PBE0-D3(BJ)//ωB97X-D3(BJ) run on gas-phase ion-pair formation e⁻ + AlH2(nPr) → AlH(nPr)⁺ + H⁻ + e⁻ (remark: not checked against measurements) finished: thermochemical reaction threshold ΔE(0 K) = 9.06 eV
CCSD(T)//ωB97X-D3(BJ) run on the gas-phase dissociative ionization e⁻ + AlHF → AlH⁺ + F + 2 e⁻ (remark: not checked against measurements) finished: thermochemical reaction threshold ΔE(0 K) = 13.56 eV
ωB97M-V//ωB97X-D3(BJ) run on gas-phase dissociative ionization e⁻ + Ti(MeCp)Cl3 → TiCl3 + MeCp⁺ + 2 e⁻ (remark: not checked against measurements; a ground state's spin is unsure) finished: thermochemical reaction threshold ΔE(0 K) = 10.98 eV
CCSD(T)//ωB97X-D3(BJ) run on the gas-phase ion-pair formation e⁻ + P(OH) → P⁺ + OH⁻ + e⁻ (remark: not checked against measurements) finished: thermochemical reaction threshold ΔE(0 K) = 12.34 eV
ωB97M-V//ωB97X-D3(BJ) run on gas-phase ion-pair dissociation e⁻ + WF4 → WF3⁺ + F⁻ + e⁻ (remark: not checked against measurements; a ground state's spin is unsure; spin-contaminated) finished: thermochemical reaction threshold ΔE(0 K) = 10.55 eV
r2SCAN-D4//ωB97X-D3(BJ) run on gas-phase dissociative ionization e⁻ + HfF4(OMe2) → HfF4 + Me2O⁺ + 2 e⁻ (remark: not checked against measurements) finished: thermochemical reaction threshold ΔE(0 K) = 10.35 eV
B2GP-PLYP-D3(BJ)//ωB97X-D3(BJ) run on dissociative electron capture by SiH2(NH2) in the gas phase giving SiH2 + NH2⁻ (remark: not checked against measurements) finished: thermochemical reaction threshold ΔE(0 K) = 2.85 eV
CCSD(T)//ωB97X-D3(BJ) run on TiOF⁺ + F + 2e⁻ channel in electron ionization of gaseous TiOF2 (remark: not checked against measurements; some of this molecule's thresholds have a large triples correction) finished: thermochemical reaction threshold ΔE(0 K) = 14.21 eV
ωB97M-V//ωB97X-D3(BJ) run on gas-phase dissociative ionization e⁻ + GaMe3(CO) → GaMe2(CO)⁺ + CH3 + 2 e⁻ (remark: not checked against measurements) finished: thermochemical reaction threshold ΔE(0 K) = 8.87 eV
ωB97M-V//ωB97X-D3(BJ) run on gas-phase dissociative electron attachment e⁻ + GeMe3 → GeMe2 + CH3⁻ (remark: not checked against measurements; a structure keeps a stray imaginary mode) finished: thermochemical reaction threshold ΔE(0 K) = 1.95 eV
B2GP-PLYP-D3(BJ)//ωB97X-D3(BJ) run on SnFI2⁻ + I dissociation channel of electron attachment to an isolated SnFI3 molecule (remark: not checked against measurements) finished: thermochemical reaction threshold ΔE(0 K) = -1.59 eV
PBE0-D3(BJ)//ωB97X-D3(BJ) run on the gas-phase dissociative electron attachment e⁻ + PBr → P⁻ + Br (remark: not checked against measurements) finished: thermochemical reaction threshold ΔE(0 K) = 2.14 eV
CCSD(T)//ωB97X-D3(BJ) run on the gas-phase ion-pair formation e⁻ + GeHF3 → GeHF2⁺ + F⁻ + e⁻ (remark: not checked against measurements) finished: thermochemical reaction threshold ΔE(0 K) = 11.17 eV
PBE0-D3(BJ)//ωB97X-D3(BJ) run on dissociation of an isolated TiOF2 molecule into TiOF and F⁻ upon capture of a free electron (remark: not checked against measurements) finished: thermochemical reaction threshold ΔE(0 K) = 2.97 eV
B2GP-PLYP-D3(BJ)//ωB97X-D3(BJ) run on the gas-phase dissociative ionization e⁻ + Ga(C5Me5)Me → Ga(C5Me5) + CH3⁺ + 2 e⁻ (remark: not checked against measurements) finished: thermochemical reaction threshold ΔE(0 K) = 10.10 eV
PBE0-D3(BJ)//ωB97X-D3(BJ) run on process GeF(g) + e⁻ → Ge(g) + F⁺(g) + 2e⁻ (remark: not checked against measurements; an atom's spin-orbit lowering may be too small) finished: thermochemical reaction threshold ΔE(0 K) = 22.61 eV